First-principles data

Formula; Space group; System; Theory; Formation energy [eV]
CdSnAsSb; I212121; neutral Cd-on-Sb antisite, 32-atom cell, from the pure elements; PBEsol; 0.96